{"formula": "alpha-Al2O3", "sg": "R-3c, rhombohedral", "case": "complex of a substitutional zirconium impurity at the aluminum site and a substitutional hafnium impurity at the aluminum site, charge +1, spin 1/2, about C3 symmetry, nucleus: Al with 6 O at 1.81 to 1.99 Å, 2.93 Å from the atom with the most spin, mean of 3 alike", "xc": "HSE06", "remark": "the isotropic part lacks core polarization", "a_iso(²⁷Al) [MHz]": 3.52, "²⁷Al anisotropic hyperfine constant b (A∥ = a + 2b) [MHz]": 0.42}
{"formula": "AlN", "case": "substitutional chromium impurity at the aluminum site, charge -2, spin 5/2, about C3v symmetry, nucleus: Al with 4 N at 1.81 to 1.92 Å, 3.09 Å from the atom with the most spin, mean of 6 alike", "xc": "HSE06", "remark": "the isotropic part lacks core polarization", "a_iso(²⁷Al) [MHz]": 1.87, "²⁷Al anisotropic hyperfine constant b (A∥ = a + 2b) [MHz]": 0.57}